DFT results

| Crystal | Method | Remark | Result |
|---|---|---|---|
| P42/mnm GeO2(110) on F-43m InP(110) | r2SCAN+rVV10 | - | work of separation 0.69 J/m²; shortest distance across 1.70 Å; interface dipole 1.70 eV |
| P4/mmm Sr2Nb5O9(001) on P-6m2 LiPd(10-10) | r2SCAN+rVV10 | - | work of separation 1.89 J/m²; shortest distance across 1.87 Å; contact potential -0.25 eV |
| Pnma Na₂S₅ (110) with a Pm-3m CoAl (110) overlayer | r2SCAN+rVV10 | this method failed a lab check: work of separation | work of separation 1.92 J/m² |
| Cmcm YBO₃ (100) with a P-3m1 Ta₂C (0001) overlayer | r2SCAN+rVV10 | this method failed a lab check: work of separation | work of separation 1.76 J/m² |
| Pca2₁ HfO₂ (100) with a P2₁/c TaON (100) overlayer | r2SCAN+rVV10 | - | work of separation 2.84 J/m²; shortest distance across 1.94 Å; interface dipole 0.26 eV |
| P2/c InTaO₄ (010) with a R-3m Ba₂PCl (0001) overlayer | r2SCAN+rVV10 | - | work of separation 0.58 J/m²; shortest distance across 2.47 Å; interface dipole -0.12 eV |
| P4/nmm InBi (001) with a Fm-3m CoSi₂ (110) overlayer | r2SCAN+rVV10 | - | work of separation 1.08 J/m²; shortest distance across 2.45 Å; contact potential 0.54 eV |
| Pnma PbBr₂ (100) with a P-4m2 AlInP₂ (112) [zincblende (110)] overlayer | r2SCAN+rVV10 | - | work of separation 0.59 J/m²; shortest distance across 2.43 Å; interface dipole -0.52 eV |